DFT results

| formula | space group | case | measured | method | remark | surface energy γ [J m-2] |
|---|---|---|---|---|---|---|
| (010)-oriented KCNSe surface | P21/c | film thickness 7.5 Å | - | HSE | - | 0.10 |
| (100)-oriented Tb2Ni2Sn surface | P4/mbm | film thickness 3.6 Å | - | MACE-MPA-0 (machine-learned potential) | - | 1.13 |
| (100)-oriented FrCdP surface | P4/nmm | film thickness 11.2 Å | - | GGA-PBEsol | - | 0.42 |
| (11-20)-oriented Al surface | R-3m | film thickness 11.4 Å | Al (Fm-3m): mean surface energy = 1.14 J/m² (at 23-32% of melting temperature, possibly oxidized surface, void annealing) | MEAM (force field) | - | 0.87 |
| (001)-oriented LaGa3 surface | C2/m | film thickness 6.9 Å | - | HSE | doubtful: it includes the strain energy of another functional's geometry | 1.07 |
| (110)-oriented MnFe2Ni2 surface | P4/mmm | film thickness 3.5 Å | - | r²SCAN | - | 2.14 |
| B4PAsSb2 | R3m | (11-20) surface, 5.2 Å film | - | r²SCAN | - | 1.28 |
| (100)-oriented In5GaSb6 surface | C2 | film thickness 20.5 Å | - | TM | doubtful: it includes the strain energy of another functional's geometry | 0.46 |
| (110)-oriented La3ZnIn2 surface | P4/mmm | film thickness 10.6 Å | - | WC | - | 0.95 |
| (110)-oriented CsIF surface | I4/mmm | film thickness 9.3 Å | - | GGA-PBEsol | - | 0.07 |
| Li2MgTiO4 | I-4m2 | (100) surface, 10.1 Å film | - | WC | doubtful: it includes the strain energy of another functional's geometry | 0.87 |
| (001)-oriented YAl surface | Cmcm | film thickness 11.0 Å | - | r²SCAN | doubtful: it includes the strain energy of another functional's geometry | 1.18 |
| (10-10)-oriented BaPdIn surface | P-62m | film thickness 13.4 Å | - | HSE | doubtful: it includes the strain energy of another functional's geometry | 0.54 |
| (0001)-oriented Sr2PtSn6 surface | P-3m1 | film thickness 6.0 Å | - | PET-MAD-S 1.6 (machine-learned potential) | - | 0.58 |
| (100)-oriented BaCuAs surface | I41md | film thickness 4.4 Å | - | GGA-PBEsol | - | 0.72 |
| (11-20)-oriented MgYbGa4 surface | P-6m2 | film thickness 4.4 Å | - | r²SCAN | doubtful: the cells may differ in a second way, such as a distortion that only some of them made, so their differences needn't come from the stated change | 0.98 |
| (110)-oriented Mg4Cu5Zn surface | P4/mmm | film thickness 4.4 Å | - | HSE | doubtful: it includes the strain energy of another functional's geometry | 0.95 |
| (100)-oriented NbPtPd4 surface | Cmmm | film thickness 5.9 Å | - | GGA-PBEsol | - | 2.25 |
| (11-20)-oriented SrIn2N2 surface | P63/mmc | film thickness 5.2 Å | - | BEEF-vdW | doubtful: it includes the strain energy of another functional's geometry | 1.11 |
| PtSe | P42/m | (101) surface, 9.6 Å film | - | GGA-PBEsol | - | 0.93 |
| CoPt8 | I4/mmm | (100) surface, 12.4 Å film | - | HSE | doubtful: it includes the strain energy of another functional's geometry | 2.22 |
| (010)-oriented Ba6PN2 surface | C2/m | film thickness 8.2 Å | - | SevenNet-l3i5 (machine-learned potential) | - | 0.14 |
| (101)-oriented Mg5Y surface | P4/mmm | film thickness 10.0 Å | - | r²SCAN+D3(BJ) | - | 1.08 |
| (110)-oriented Mg5AgIn4 surface | P4/mmm | film thickness 9.2 Å | - | LDA | doubtful: it includes the strain energy of another functional's geometry | 0.85 |